First-principles data

DFT-PBE run on (11-20)-oriented CGeSi6 surface (P3m1, #156), 7.4 Å slab finished: surface formation energy = 0.69 J/m^2
PET-OMat-S (machine-learned potential) run on (010)-oriented AuCu3Sn4 surface (C2/m, #12), 8.4 Å slab finished: surface formation energy = 0.74 J/m^2
PET-MAD-S 1.6 (machine-learned potential) run on (010)-oriented ordered Cs0.8Rb0.2F surface (C2/m, #12), 4.3 Å slab finished: surface formation energy = 0.27 J/m^2
TPSS run on NbN (niobium nitride) (I4_1md, #109), (110) surface plane, 6.2 Å slab (remark: doubtful: it includes the strain energy of another functional's geometry) finished: surface formation energy = 2.96 J/m^2
DFT-PBEsol run on HfWN2 (P-6m2), (11-20) surface, 7.3 Å film (remark: doubtful: it includes the strain energy of another functional's geometry) finished: surface formation energy = 2.81 J/m^2
PET-OMat-S (machine-learned potential) run on Pb4CdSTe4 (R3m), (11-20) surface, 4.4 Å film finished: surface formation energy = 0.11 J/m^2
PET-OMAD-S (machine-learned potential) run on Hg2SSe (P3m1), (11-20) surface, 4.3 Å film finished: surface formation energy = 0.14 J/m^2
PET-OMat-S (machine-learned potential) run on (010)-oriented FeNiB2 surface (P2_1/m, #11), 9.0 Å slab finished: surface formation energy = 2.81 J/m^2
DFT-PBEsol run on (010)-oriented GaAlS3 surface (Cc, #9), 6.4 Å slab finished: surface formation energy = 0.44 J/m^2
DFT-PBEsol run on ZrO2 (P42/nmc), (100) surface, 3.6 Å film finished: surface formation energy = 0.95 J/m^2 [measured: ZrO2 (tetragonal, P42/nmc): mean surface energy 0.9 J/m² (powder, nanostructure, surface enthalpy, nanocrystalline, area from XRD crystallite size, oxide melt solution calorimetry)]
EAM (force field) run on CoNi4Al5 (P4/m), (110) surface, 18.3 Å film finished: surface formation energy = 2.49 J/m^2
DFT (LDA) run on (010)-oriented W2Mo surface (Fmmm, #69), 4.5 Å slab (remark: doubtful: it includes the strain energy of another functional's geometry) finished: surface formation energy = 3.52 J/m^2
PET-MAD-S 1.6 (machine-learned potential) run on (100)-oriented Ga2S2Te surface (I4_1md, #109), 14.5 Å slab finished: surface formation energy = 0.60 J/m^2
DFT-PBEsol run on (10-10)-oriented NiZnGa2 surface (P-3m1, #164), 13.3 Å slab finished: surface formation energy = 1.02 J/m^2
DFT (LDA) run on fcc La (Fm-3m), (001) surface, 10.3 Å film (remark: doubtful: it includes the strain energy of another functional's geometry) finished: surface formation energy = 0.87 J/m^2
DFT-PBE run on scotlandite (lead sulfite), (010) surface plane, 10.8 Å slab finished: surface formation energy = 0.26 J/m^2
DFT-PBEsol run on (010)-oriented ordered NiGe0.5Si0.5 surface (P2_1/m, #11), 3.4 Å slab (remark: doubtful: it includes the strain energy of another functional's geometry) finished: surface formation energy = 1.82 J/m^2
DFT-r2SCAN run on (010)-oriented ordered Sb2S1.5Te1.5 surface (C2/m, #12), 8.1 Å slab (remark: doubtful: it includes the strain energy of another functional's geometry) finished: surface formation energy = 0.12 J/m^2
SevenNet-l3i5 (machine-learned potential) run on HgTe (mercury telluride) (F-43m, #216), (110) surface plane, 9.3 Å slab finished: surface formation energy = 0.08 J/m^2
DFT-r2SCAN run on (010)-oriented Pd4Ni2Si3 surface (Amm2, #38), 10.6 Å slab finished: surface formation energy = 1.97 J/m^2
DFT-PBEsol run on (110)-oriented BaNi2As2 surface (C2/m, #12), 11.8 Å slab (remark: doubtful: it includes the strain energy of another functional's geometry) finished: surface formation energy = 0.76 J/m^2
PET-MAD-S 1.6 (machine-learned potential) run on InAlSb2 (R3m), (11-20) surface, 4.5 Å film finished: surface formation energy = 0.46 J/m^2
PET-MAD-S 1.6+D3(BJ) (machine-learned potential) run on (11-20)-oriented ordered Ga0.25Al0.75P0.75As0.25 surface (R3m, #160), 9.7 Å slab finished: surface formation energy = 1.08 J/m^2
DFT-PBE run on (100)-oriented ordered TiGe0.5Si1.5 surface (C2, #5), 8.5 Å slab finished: surface formation energy = 1.67 J/m^2
DFT-PBEsol run on PtNiSi2 (Pmn21), (100) surface, 10.5 Å film finished: surface formation energy = 1.87 J/m^2
DFT-PBEsol run on (11-20)-oriented wurtzite indium nitride surface, 5.3 Å slab finished: surface formation energy = 1.50 J/m^2
DFT-PBEsol run on TiNiSi2 (Pmn21), (100) surface, 5.7 Å film finished: surface formation energy = 1.68 J/m^2
DFT-PBEsol run on (110)-oriented vacancy-ordered double perovskite cesium hexabromoplatinate surface, 3.8 Å slab finished: surface formation energy = 0.12 J/m^2
DFT-PBE run on (010)-oriented ordered W0.5Mo0.5 surface (Cmmm, #65), 11.2 Å slab finished: surface formation energy = 3.03 J/m^2
DFT-PBE run on (010)-oriented Pt3Se4Te2 surface (C2/m, #12), 3.9 Å slab finished: surface formation energy = 0.37 J/m^2
PBEsol+D3(BJ) run on wurtzite InAs (P63mc), (11-20) surface, 8.6 Å film (remark: doubtful: it includes the strain energy of another functional's geometry) finished: surface formation energy = 0.71 J/m^2 [measured: InAs (F-43m): surface energy 0.43 J/m² (single crystal, (110) face, indentation)]
DFT-r2SCAN run on (11-20)-oriented ordered AlP0.25As0.5Sb0.25 surface (R3m, #160), 10.2 Å slab (remark: doubtful: it includes the strain energy of another functional's geometry) finished: surface formation energy = 0.74 J/m^2